DFT results

hydroxylated m-ZrO2(-111) at a bridging OH coverage of 4.5 nm⁻², O atom (in C5HF6O2; bonded to C, and to Zr of the surface; one of 2 alike) of reacted hexafluoroacetylacetone (enol) (split into C5HF6O2 (on Zr) and H (on O)), coverage 0.75 × 10¹⁴ cm⁻² by HSE06 ΔSCF on r2SCAN+rVV10 geometries (remark: its lab check passed, but had no case like this; other products may be lower; less sure, as electrons probably drifted into a level that the hole pulls down) → core-level O 1s binding energy (from the vacuum level of the adsorbate-free surface, calibrated to one measured line) 536.97 eV, core-level O 1s binding-energy shift (relative to the substrate's own line) 2.34 eV
hydroxylated monoclinic HfO2(-111), with 2.3 terminal OH and 2.3 bridging OH per nm², O atom (in C5H6HfO; bonded to H and Hf, and to Hf of the surface) of the adsorbed product of the step (O)2Hf(C5H5)(NMe2)* + H2O → (O)2Hf(C5H5)(OH)* + HNMe2 (earlier: HfCp(NMe2)3 binds at O-H and loses NMe2 as HNMe2, then the grafted group loses NMe2 as HNMe2 to another O-H), coverage 0.76 per nm² by PBEsol ΔSCF on r2SCAN+rVV10 geometries (remark: its lab check passed, but had no case like this; the product may have lower forms) → core-level O 1s binding energy (from the vacuum level of the adsorbate-free surface, calibrated to one measured line) 536.56 eV, core-level O 1s binding-energy shift (relative to the substrate's own line) 1.22 eV
bare, unpassivated (0001) surface of the α polymorph of Al2O3, surface O atom (bonded to 3 Al, and to Mo of the adsorbate; 0.2 Å below the adsorbate-free surface's top heavy atom) beside the adsorbed product of the step MoF6 → MoF5* + F*, coverage 0.73 × 10¹⁴ cm⁻² by r2SCAN ΔSCF on r2SCAN+rVV10 geometries (remark: its lab check passed, but had no case like this; the product may have lower forms; less sure, as electrons probably drifted into a level that the hole pulls down) → core-level O 1s binding energy (from the vacuum level of the adsorbate-free surface, calibrated to one measured line) 536.76 eV, core-level O 1s binding-energy shift (relative to the substrate's own line) 1.42 eV, final-state (screening) part of the O 1s shift (relative to the substrate's own line) -0.37 eV
α-cristobalite SiO2(101) surface with 4.9 single silanol groups per nm², O atom (in C3H7O2Si; bonded to C; accepting 2 H bonds from O) of the adsorbed product of the step O-SiMe2(NMe2)* + HCOOH → O-SiMe2(O2CH)* + HNMe2 (earlier: SiMe2(NMe2)2 binds at O-H and loses NMe2 as HNMe2), coverage 0.61 × 10¹⁴ cm⁻² by HSE06 ΔSCF on r2SCAN+rVV10 geometries (remark: its lab check passed, but had no case like this; the product may have lower forms) → core-level O 1s binding energy (from the vacuum level of the adsorbate-free surface, calibrated to one measured line) 538.82 eV, core-level O 1s binding-energy shift (relative to the substrate's own line) 0.87 eV
bare MgO (100) substrate, surface O atom (bonded to 4 Mg, and to Si of the adsorbate; 0.5 Å above the adsorbate-free surface's top heavy atom) beside reacted SiMe3Cl (split into C3H9Si (on O) and Cl (on Mg)), coverage 0.71 × 10¹⁴ cm⁻² by HSE06 ΔSCF on r2SCAN+rVV10 geometries (remark: its lab check passed, but had no case like this; other products may be lower) → core-level O 1s binding energy (from the vacuum level of the adsorbate-free surface, calibrated to one measured line) 535.73 eV, core-level O 1s binding-energy shift (relative to the substrate's own line) 2.03 eV
adsorbate-free Rh(111), O atom (bonded to H and C) of intact adsorbed HCOOH, coverage 1.01 × 10¹⁴ cm⁻² by PBEsol ΔSCF on r2SCAN+rVV10 geometries (remark: at best metastable, as a reacted form is lower) → core-level O 1s binding energy (from the Fermi level, calibrated to one measured line) 533.10 eV
amorphous InGaZnO4 with 6.9 OH groups/nm², surface O atom (bonded to H and Ga, and to Sn of the adsorbate; 0.8 Å below the adsorbate-free surface's top heavy atom) beside reacted Sn(NMe2)4 (turned into C8H25N4Sn (with H from the slab, on Ga and O)), coverage 0.86 × 10¹⁴ cm⁻² by PBEsol ΔSCF on r2SCAN+rVV10 geometries (remark: its lab check passed, but had no case like this; one small patch, and a learned potential made the glass; the surface is metastable, as it has a lower form; other products may be lower) → core-level O 1s binding energy (from the vacuum level of the adsorbate-free surface, calibrated to one measured line) 536.87 eV, core-level O 1s binding-energy shift (relative to the substrate's own line) 2.23 eV
0.5 ML O(3-fold hollow)/Mo(110)-(2×1), surface O atom (bonded to 3 Mo, and to Si of the adsorbate; 0.3 Å above the adsorbate-free surface's top heavy atom) beside reacted SiMe3(OEt) (split into C3H9Si (on O) and C2H5O (on Mo)), coverage 0.89 × 10¹⁴ cm⁻² by PBEsol ΔSCF on r2SCAN+rVV10 geometries (remark: its lab check passed, but had no case like this; other products may be lower) → core-level O 1s binding energy (from the Fermi level, calibrated to one measured line) 531.64 eV